DFT results

## PtZr$_3$S$_4$Te$_4$ (space group Pm, monoclinic), neutral sulfur vacancy ($\mathrm{V_{S}}$) (site 3 of 4), 24-atom cell, chemical potentials of the pure elements
r2SCAN+rVV10 results
remark: doubtful: it includes the strain energy of another functional's geometry
formation energy E$_f$: 4.13 eV

## HfZr3O8 (space group Pmm2), neutral O vacancy (site 3 of 6), 24-atom cell, from the pure elements
GGA-PBEsol results
formation energy E$_f$: 6.00 eV

## LiNa$_2$F$_3$ (space group P-3m1, trigonal), neutral fluorine vacancy ($\mathrm{V_{F}}$) (next to 3 Li and 3 Na), 24-atom cell, chemical potentials of the pure elements
LDA results
remark: doubtful: it includes the strain energy of another functional's geometry
formation energy E$_f$: 6.74 eV

## ordered Sb$_2$S$_{1.5}$Te$_{1.5}$, neutral antimony vacancy ($\mathrm{V_{Sb}}$) (next to 4 S and 2 Te) in a sheet, 20-atom cell, chemical potentials of the pure elements
GGA-PBE results
formation energy E$_f$: 1.69 eV

## cubic strontium tin oxide, neutral interstitial lithium ($\mathrm{Li_{i}}$), 40-atom cell, chemical potentials of the pure elements
PBE+D3(BJ) results
formation energy E$_f$: 0.22 eV

## TaZrC$_2$ (space group R-3m, rhombohedral), neutral interstitial nitrogen ($\mathrm{N_{i}}$), 28-atom cell, chemical potentials of the pure elements
r²SCAN results
remark: doubtful: it includes the strain energy of another functional's geometry
formation energy E$_f$: 3.27 eV

## TaTiSi$_4$ (space group F222, orthorhombic), neutral tantalum vacancy ($\mathrm{V_{Ta}}$), 36-atom cell, chemical potentials of the pure elements
PET-OMat-S (machine-learned potential) results
formation energy E$_f$: 3.49 eV

## HgLiNa (space group P-6m2, hexagonal), neutral lithium-on-mercury antisite ($\mathrm{Li_{Hg}}$), 36-atom cell, chemical potentials of the pure elements
LAK results
remark: doubtful: it includes the strain energy of another functional's geometry
formation energy E$_f$: 0.22 eV

## ordered MgSe$_{0.75}$Te$_{0.25}$ (space group P3m1, trigonal), neutral tellurium vacancy ($\mathrm{V_{Te}}$), 32-atom cell, chemical potentials of the pure elements
r²SCAN results
remark: doubtful: it includes the strain energy of another functional's geometry
formation energy E$_f$: 3.50 eV

## Sc$_2$Sr$_2$CAs$_2$ (space group P-6m2, hexagonal), neutral scandium vacancy ($\mathrm{V_{Sc}}$) (3-fold site), 28-atom cell, chemical potentials of the pure elements
PET-MAD-S 1.6 (machine-learned potential) results
remark: doubtful: the cell, or its vacuum, may be too small for this result
formation energy E$_f$: 0.64 eV

## ordered Sn$_{0.5}$Ge$_{1.5}$SiN$_4$ (space group Pm, monoclinic), neutral nitrogen vacancy ($\mathrm{V_{N}}$) (site 2 of 8), 28-atom cell, chemical potentials of the pure elements
PBE+D3(BJ) results
remark: doubtful: it includes the strain energy of another functional's geometry
formation energy E$_f$: 1.85 eV

## NiBrI (space group R3m, rhombohedral), neutral iodine-on-bromine antisite ($\mathrm{I_{Br}}$), 24-atom cell, chemical potentials of the pure elements
rev-vdW-DF2 results
formation energy E$_f$: 0.26 eV

## C15 Al$_2$Ca (space group Fd-3m, cubic), neutral calcium vacancy ($\mathrm{V_{Ca}}$), 24-atom supercell, Ca-rich conditions
LAK results
remark: doubtful: it includes the strain energy of another functional's geometry
formation energy E$_f$: 2.26 eV

## lead monotelluride (PbTe) (space group I4/mmm, tetragonal), neutral tellurium vacancy ($\mathrm{V_{Te}}$), 32-atom supercell at +1% equibiaxial strain parallel to (001), Pb-rich growth conditions
r2SCAN+rVV10 results
remark: doubtful: it includes the strain energy of another functional's geometry
formation energy E$_f$: 1.51 eV

## SnGeSiN$_4$ (space group Pm, monoclinic), neutral germanium-on-silicon antisite ($\mathrm{Ge_{Si}}$) (site 1 of 2), 28-atom cell, chemical potentials of the pure elements
LDA results
remark: doubtful: it includes the strain energy of another functional's geometry
formation energy E$_f$: 2.30 eV

## BiSb$_3$Se$_6$, neutral selenium vacancy ($\mathrm{V_{Se}}$) (site 1 of 6) in a sheet, 20-atom cell, chemical potentials of the pure elements
r²SCAN results
remark: doubtful: it includes the strain energy of another functional's geometry
formation energy E$_f$: 1.61 eV